DFT results

r2SCAN-D4/SMD//B3LYP-D4 run on aqueous Si-Si bond oxidation by H2O2 with added HCl in the SiH(SiH3)(OH)-SiH3 cluster used to model silicon, 1 mol dm⁻³ preassociated etchant, 3 further water molecules treated explicitly, oxidation in more than one elementary step (remark: this method missed its lab check; the change with temperature is unreliable) finished: log10 of the Eyring rate per bond in s⁻¹ (80 °C, 1 mol/L of preassociated etchant) = 0.5
r2SCAN-D4/SMD//B3LYP-D4 run on Ta–O bond cleavage in TaO(OH)2-OTaO(OH)2 (Ta2O5 cluster model) by HO2⁻ in aqueous solution with the anion's O–O bond left intact, 3 extra explicit H2O, [etchant] = 1 M, incoming ligand coordinates to the metal first (remark: this method missed its lab check; the change with temperature is unreliable; the metal has fewer neighbors than in many solids, so may react far more easily than its film; the metal may hold too few waters; ωB97M-V's barriers on metals are below measured ones; forms with a further bridge, which can be much lower, were left out) finished: log10 of the Eyring rate per bond in s⁻¹ (80 °C, 1 mol/L of etchant) = 2.7
LC-ωPBE-D3(BJ)/SMD//B3LYP-D4 run on the aqueous cleavage of the Hf-O bond of Hf(OSiH3)2(OH)-OSiH3 (a cluster model of a silicate of Hf) by HF2⁻, 3 further explicit waters, etchant at 1 mol/L, a path on which the metal first binds the new group (remark: this method missed its lab check; the change with temperature is unreliable; the metal has fewer neighbors than in many solids, so may react far more easily than its film; the metal may hold too few waters; ωB97M-V's barriers on metals are below measured ones; forms with a further bridge, which can be much lower, were left out) finished: log10 of the Eyring rate per bond in s⁻¹ (80 °C, 1 mol/L of etchant) = 3.2
PBE0-D3(BJ)/SMD//B3LYP-D4 run on the aqueous cleavage of the Si-Si bond of SiH-Si at a corner of a ten-atom cage cut from silicon and capped with H, as on a (111) face (a cluster model of silicon) by water (helped by NH3), 3 further explicit waters, etchant at 1 mol/L, direct path with no adduct (remark: this method missed its lab check; the change with temperature is unreliable) finished: log10 of the Eyring rate per bond in s⁻¹ (80 °C, 1 mol/L of etchant) = -1.0
r2SCAN-D4/SMD//B3LYP-D4 run on HF-induced Si–H bond breaking in the silicon model cluster Si(SiH3)3–H in water, with 2 extra explicit water molecules and 1 M etchant, via an associative route (remark: this method missed its lab check; the change with temperature is unreliable) finished: log10 of the Eyring rate per bond in s⁻¹ (80 °C, 1 mol/L of etchant) = -5.2
ωB97M-V/C-PCM//B3LYP-D4 run on silicon–oxygen bond rupture by HF2⁻ together with NH4⁺ in water for the Si(CH3)2(OH)–OSiH3 cluster representing a low-k organosilicate, 3 additional explicit water molecules, 1 M preassociated etchant, associative pathway (remark: this method missed its lab check; the change with temperature is unreliable) finished: log10 of the Eyring rate per bond in s⁻¹ (80 °C, 1 mol/L of preassociated etchant) = 0.0
LC-ωPBE-D3(BJ)/SMD//B3LYP-D4 run on oxidation of the Ge–Si bond in SiGe (modeled by the cluster Ge(SiH3)3-SiH3) by H2O2 combined with HF in aqueous solution, 1 mol dm⁻³ preassociated etchant, 3 further water molecules treated explicitly, oxidation in more than one elementary step (remark: this method missed its lab check; the change with temperature is unreliable; ωB97M-V's barriers for Ge and SiGe are far above those from measured etch rates) finished: log10 of the Eyring rate per bond in s⁻¹ (80 °C, 1 mol/L of preassociated etchant) = -8.6
r2SCAN-D4/SMD//B3LYP-D4 run on Si–N bond cleavage in the silicon nitride cluster model Si(NH2)(OH)2-NH2 by HF with HCl in aqueous solution, 3 additional explicit water molecules, 1 M preassociated etchant, associative pathway (remark: this method missed its lab check; the change with temperature is unreliable; ωB97M-V's Si-N barriers are far below those from measured etch rates) finished: log10 of the Eyring rate per bond in s⁻¹ (80 °C, 1 mol/L of preassociated etchant) = 7.1
LC-ωPBE-D3(BJ)/SMD//B3LYP-D4 run on the aqueous cleavage of the Al-P bond of AlCl2(H2O)-PH2 (a cluster model of AlP) by water, 3 further explicit waters, in pure water, hydrolysis (remark: this method missed its lab check; the change with temperature is unreliable; the metal has fewer neighbors than in many solids, so may react far more easily than its film; the metal may hold too few waters; ωB97M-V's barriers on metals are below measured ones) finished: log10 of the Eyring rate per bond in s⁻¹ (80 °C, in pure water) = 8.5, log10 of the Eyring rate per bond in s⁻¹ (160 °C, in pure water) = 8.0
LC-ωPBE-D3(BJ)/SMD//B3LYP-D4 run on the aqueous cleavage of the Si-N bond of SiF2-NH in the ring SiF2NH(SiH2NH)3 (a cluster model of silicon nitride) by water (helped by H3PO4), 3 further explicit waters, etchant at 1 mol/L, associative path (remark: this method missed its lab check; the change with temperature is unreliable; ωB97M-V's Si-N barriers are far below those from measured etch rates) finished: log10 of the Eyring rate per bond in s⁻¹ (80 °C, 1 mol/L of etchant) = 1.2, log10 of the Eyring rate per bond in s⁻¹ (160 °C, 1 mol/L of etchant) = 3.4
LC-ωPBE-D3(BJ)/SMD//B3LYP-D4 run on the aqueous cleavage of the Si-N bond of SiF3-NHSi(CH3)3 (a cluster model of SiCN) by F⁻, 3 further explicit waters, etchant at 1 mol/L, associative path (remark: this method missed its lab check; the change with temperature is unreliable; ωB97M-V's Si-N barriers are far below those from measured etch rates) finished: log10 of the Eyring rate per bond in s⁻¹ (80 °C, 1 mol/L of etchant) = 6.2
r2SCAN-D4/SMD//B3LYP-D4 run on In-P bond oxidation in an aqueous medium with H2O2 as the oxidizing agent (InP represented by an In(OH)2(H2O)-PH2 cluster), with 2 extra water molecules treated explicitly, 1 mol L⁻¹ etchant, oxidation via a multistep mechanism (remark: this method missed its lab check; the change with temperature is unreliable; B3LYP-D4 and ωB97M-V disagree, so the saddle may be misplaced; the metal has fewer neighbors than in many solids, so may react far more easily than its film; the metal may hold too few waters; ωB97M-V's barriers on metals are below measured ones) finished: log10 of the Eyring rate per bond in s⁻¹ (80 °C, 1 mol/L of etchant) = 2.5
PBE0-D3(BJ)/SMD//B3LYP-D4 run on Si–N bond scission by N(CH3)4⁺/OH⁻ in water for the Si(NH2)F2-N(SiH3)2 cluster model of silicon nitride, 3 additional explicit water molecules, 1 M preassociated etchant, associative pathway (remark: this method missed its lab check; the change with temperature is unreliable; ωB97M-V's Si-N barriers are far below those from measured etch rates) finished: log10 of the Eyring rate per bond in s⁻¹ (80 °C, 1 mol/L of preassociated etchant) = 3.0
PBE0-D3(BJ)/SMD//B3LYP-D4 run on the aqueous oxidation of the Ge-Si bond of Ge(SiH3)2(OH)-SiH3 (a cluster model of SiGe) by H2O2 with HF, 3 further explicit waters, etchant at 1 mol/L, its parts already together, multistep oxidation (remark: this method missed its lab check; the change with temperature is unreliable; ωB97M-V's barriers for Ge and SiGe are far above those from measured etch rates) finished: log10 of the Eyring rate per bond in s⁻¹ (80 °C, 1 mol/L of preassociated etchant) = 0.0
r2SCAN-D4/SMD//B3LYP-D4 run on rupture of the silicon–carbon bond of the low-k organosilicate model compound Si(OH)F2-CH3 by the combined action of HF and H3O⁺ in an aqueous medium, 3 additional explicit water molecules, 1 M preassociated etchant, associative pathway (remark: this method missed its lab check; the change with temperature is unreliable) finished: log10 of the Eyring rate per bond in s⁻¹ (80 °C, 1 mol/L of preassociated etchant) = -8.8
r2SCAN-D4/SMD//B3LYP-D4 run on the aqueous cleavage of the Ge-Si bond of Ge(SiH3)2F-SiH3 (a cluster model of SiGe) by OH⁻, 3 further explicit waters, etchant at 1 mol/L, associative path (remark: this method missed its lab check; the change with temperature is unreliable; ωB97M-V's barriers for Ge and SiGe are far above those from measured etch rates) finished: log10 of the Eyring rate per bond in s⁻¹ (80 °C, 1 mol/L of etchant) = -3.3